[HSE06] Zr2O(PO4)2 (Cmce), (100) surface, ending in 2 O over Zr2O5P2, from the bulk band edges: ionization potential (IP) = 8.99 eV
[HSE06] CuMnInTe3 (Cm), (010) surface, ending in CuMnInTe3 over CuMnInTe3, from the bulk band edges: ionization potential (IP) = 5.41 eV
[r²SCAN] quartz-type BAsO4 (P3121), (10-10) surface, ending in O over half a plane of O, B (out of BAs), As (out of BAs), half a plane of O, O and O, from the bulk band edges: ionization potential (IP) = 9.77 eV
[HSE06] ThSe2 (Pnma), (011) surface, ending in Se over Se and Th, from the bulk band edges: ionization potential (IP) = 5.74 eV
[r²SCAN] Cu3Se2Te2V(021) slab (No. 35), top layer 3 Cu, then Se, from the bulk band edges: ionization potential (IP) = 5.53 eV
[r²SCAN] Cs2O12SrV4(001) slab (No. 123), top layer half a plane of Cs2Sr, then 4 O, from the bulk band edges: ionization potential (IP) = 6.02 eV
[HSE06] InKTe2(110) slab (No. 140), top layer half a plane of K, then Te, from the bulk band edges: ionization potential (IP) = 3.80 eV
[r²SCAN] CaGeMg(100) slab (No. 62), top layer Ca, then Mg, from the bulk band edges: ionization potential (IP) = 2.04 eV
[HSE06] ordered Sr0.5Ca0.5O(10-17) slab (No. 166), top layer half a plane of Ca, then O, from the bulk band edges: ionization potential (IP) = 4.25 eV
[HSE06] Ca7N9NbSi2(111) slab (No. 11), top layer N, then 5 Ca, from the bulk band edges: ionization potential (IP) = 3.60 eV
[r²SCAN] BCu2GaSe4(101) slab (No. 82), top layer Cu, then Se and Cu, from the bulk band edges: ionization potential (IP) = 4.86 eV
[r²SCAN] half-Heusler HfPdSn(111) slab, top layer Sn, then Pd, from the bulk band edges: ionization potential (IP) = 4.34 eV
[r²SCAN+U] CoO6SnTe(10-12) slab (No. 163), top layer 2 O, then O, from the bulk band edges: ionization potential (IP) = 7.81 eV
[HSE06] KMo2O2Cl7 (C2/c), (010) surface, ending in KCl3 over 2 Cl and O2Cl2, from the bulk band edges: ionization potential (IP) = 7.07 eV
[r²SCAN] CaNi2O5(001) slab (No. 59), top layer 2 O, then Ca and O, from the bulk band edges: ionization potential (IP) = 6.24 eV
[HSE06] O4TaW(111) slab (No. 65), top layer 2 O, then TaW, from the bulk band edges: ionization potential (IP) = 4.20 eV